First-principles data

With r2SCAN+rVV10, we obtain for 1T′-MoTe$_{2}$ bilayer an out-of-plane interlayer force constant per unit area of 44.1 GPa/nm, an interlayer shear force constant per unit area of 15.3 GPa/nm and an interlayer distance between facing atomic planes of 3.04 angstrom. With r2SCAN+rVV10, we obtain for P6422 TaSi2(10-11) on Cmc21 Rb2S3(010) a minimum interfacial distance of 2.13 angstrom and an interfacial dipole of 1.09 eV. With DFT-r2SCAN, we obtain for the ruthenium–In$_{2}$AsP(110) interface an energy per unit interface area of 0.923 J/m². With r2SCAN+rVV10 with HSE06 band edges, we obtain for 1L-tin monosulfide/1L-zirconium nitride bromide (remark: this method failed a lab check: barrier for holes) a valence band discontinuity ΔE$_{v}$ (positive if higher in the bottom layer) of -1.94 eV. Calculations on a fcc platinum(110) contact to cubic zirconium oxysulfide (110) with r2SCAN+rVV10 with HSE06 band edges (remark: this method failed a lab check: a barrier's change between two metals on one substrate) yield an n-type Schottky barrier height of 1.58 eV and a p-type Schottky barrier height of 1.90 eV. Calculations on tetragonal SmSF(001) on hexagonal zinc oxide (11-20) with r2SCAN+rVV10 with HSE06 band edges (remark: 4f levels left out) yield a valence band discontinuity ΔE$_{v}$ (positive if higher in the film) of 0.801 eV and a conduction band discontinuity ΔE$_{c}$ (positive if higher in the film) of 0.317 eV. Calculations on X$_{1}$-La$_{2}$SiO$_{5}$(010) covered by orthorhombic Nb$_{5}$B$_{6}$(010), fit 2 with r2SCAN+rVV10 yield a minimum interfacial distance of 2.06 angstrom and an interfacial dipole of 2.20 eV. Calculations on hexagonal cadmium selenide (10-10) on tetragonal boron arsenate (100) with r2SCAN+rVV10 with HSE06 band edges yield a valence band discontinuity ΔE$_{v}$ (positive if higher in the film) of 5.18 eV and a conduction band discontinuity ΔE$_{c}$ (positive if higher in the film) of -0.104 eV. With r2SCAN+rVV10, we obtain for cubic silicon(110) covered by cubic strontium titanate (110), fit 2 a work of interfacial separation of 1.80 J/m², a minimum interfacial distance of 1.71 angstrom and an interfacial dipole of -1.22 eV. With r2SCAN+rVV10 with HSE06 band edges, we obtain for 1L-WTeS/1L-HfSSe a conduction band discontinuity ΔE$_{c}$ (positive if higher in the top layer) of 0.399 eV. With DFT-r2SCAN, we obtain for CuIn3Sb2Te2 (space group P-4m2) a net magnetic moment μ of 0.0 μB per atom. With r2SCAN+rVV10, we obtain for P4/nmm ThOTe(001) on Pn-3m Cu2O(110) a minimum interfacial distance of 2.42 angstrom. With r2SCAN+rVV10 with HSE06 band edges, we obtain for rhombohedral RbTmS$_{2}$(10-14) on hexagonal aluminum nitride (11-20) (remark: 4f levels left out) a valence band discontinuity ΔE$_{v}$ (positive if higher in the film) of 0.579 eV and a conduction band discontinuity ΔE$_{c}$ (positive if higher in the film) of -1.88 eV. With r2SCAN+rVV10, we obtain for hexagonal tungsten disulfide (0001) covered by MAX-phase Ti$_{2}$AlN(0001) (remark: this method failed a lab check: work of separation) a work of interfacial separation of 1.69 J/m². With r2SCAN+rVV10, we obtain for P63/mmc GaS(0001) on Fm-3m PbTe(100), fit 2 a work of interfacial separation of 0.283 J/m², a minimum interfacial distance of 3.75 angstrom and an interfacial dipole of 0.0202 eV. With r2SCAN+rVV10, we obtain for Im-3m Na(111) on P63/mcm Nb5N6(0001) a work of interfacial separation of 1.34 J/m², a minimum interfacial distance of 2.41 angstrom and an interfacial contact potential of -0.848 eV. With r2SCAN+rVV10, we obtain for F-43m CdTe(110) on F-43m BAs(110) a work of interfacial separation of 0.727 J/m², a minimum interfacial distance of 2.38 angstrom and an interfacial dipole of -0.739 eV. Calculations on Fm-3m PbSe(100) on P4/nmm Bi2OS2(001) with r2SCAN+rVV10 with HSE06 band edges yield a valence band discontinuity ΔE$_{v}$ (positive if higher in the film) of 0.905 eV and a conduction band discontinuity ΔE$_{c}$ (positive if higher in the film) of 0.276 eV. With r2SCAN+rVV10, we obtain for tetragonal barium orthoplumbate (001) covered by fcc gold(100) (remark: this method failed a lab check: work of separation) a work of interfacial separation of 0.833 J/m². Calculations on trigonal CaZn$_{2}$P$_{2}$(0001) covered by monoclinic tantalum diarsenide (100) with r2SCAN+rVV10 (remark: this method failed a lab check: work of separation) yield a work of interfacial separation of 1.07 J/m². With r2SCAN with hybrid band edges, we obtain for amorphous Al0.5Be0.5O1.07N0.12 on GaN (remark: a learned potential made the glass) a valence band discontinuity ΔE$_{v}$ (positive if higher in the semiconductor) of 1.38 eV. Calculations on R3m MoS2(0001) on Fm-3m HfO2(111) with r2SCAN+rVV10 with HSE06 band edges yield a valence band discontinuity ΔE$_{v}$ (positive if higher in the film) of 2.23 eV and a conduction band discontinuity ΔE$_{c}$ (positive if higher in the film) of -1.79 eV. Experimentally, the interface of HfO2 with MoS2 has a conduction band offset of 1.52 eV (HfO2's edge is the higher, monolayer MoS2). With r2SCAN+rVV10, we obtain for Fm-3m Cu(100) on P42/n Zr3Si(100) a work of interfacial separation of 3.26 J/m², a minimum interfacial distance of 2.33 angstrom and an interfacial contact potential of 1.22 eV. Calculations on F-43m ZnSe(110) on Cmcm Sr2Ta2O7(010) with r2SCAN+rVV10 yield a work of interfacial separation of 0.766 J/m², a minimum interfacial distance of 2.09 angstrom and an interfacial dipole of 1.28 eV.